(001) monoclinic BaH$_4$O$_2$Br$_2$ surface in C2/c, thickness t = 11.4 Å by r²SCAN+D3(BJ)-ATM => electron affinity χ 1.6 eV